At the r²SCAN+rVV10 level, the reaction O-SiMe3* + SiH2(NEt2)2 → O-SiH2(NEt2)* + SiMe3(NEt2) (inhibitor's displacement; following O-H* + SiMe3(NMe2) → O-SiMe3* + HNMe2; the grafted Si is bonded to one O of the surface) on silanol-terminated SiO2(101) in the α-cristobalite structure, α_OH = 4.9 OH/nm² (single silanols only) (A = 1.63 nm² per surface cell) shows a Si-O distance at the transition state (a bond that the reaction forms) of 2.52 Å, a Si-N distance at the transition state (a bond that the reaction forms) of 1.96 Å, a Si-O distance at the transition state (a bond that the reaction breaks) of 2.22 Å, a Si-N distance at the transition state (a bond that the reaction breaks) of 1.88 Å and a lower bound on the transition state's imaginary frequency of 83 cm-1. According to r²SCAN+rVV10, the etch step (*Si)(*SiH)2SiCl + H2O(g) → (*Si)(*SiH)SiCl(OH) + *SiH2 (H2O breaking the Si-Si chain bond) on H-terminated Si(110) (one H per surface Si atom) (simulation cell of 1.25 nm²) has a Si-O distance at the transition state (a bond that the reaction forms) of 1.80 Å, a Si-H distance at the transition state (a bond that the reaction forms) of 1.67 Å, a O-H distance at the transition state (a bond that the reaction breaks) of 1.37 Å, a Si-Si distance at the transition state (a bond that the reaction breaks) of 2.72 Å and a lower bound on the transition state's imaginary frequency of 956 cm-1. According to r²SCAN+rVV10, the reaction C3H9Si* + H2O → C3H10OSi + H* at a full inhibitor layer of (dimethylamino)trimethylsilane (bound by SiMe3(NMe2) + H* → SiC3H9* + C2H7N; 2.0 per nm²) on OH- and NH-terminated β-Si3N4(0001) (6.0 OH/nm², 6.0 NH/nm²) (A = 1.50 nm² per cell) (remark: the slab has a lower form) has a Si-O distance at the transition state (a bond that the reaction forms) of 1.84 Å, a H-O distance at the transition state (a bond that the reaction forms) of 1.63 Å, a O-H distance at the transition state (a bond that the reaction breaks) of 1.01 Å, a Si-O distance at the transition state (a bond that the reaction breaks) of 2.12 Å, a lower bound on the transition state's imaginary frequency of 221 cm-1 and a zero-point correction to the transition-state energy (relative to the separated reactants) of 0.08 eV.